DFT-PBEsol run on ordered Cd0.5Hg0.5ZrS3 (R32, rhombohedral), under biaxial strain of +0.8% in the (0001) plane finished: volume = 22.2 Å³/atom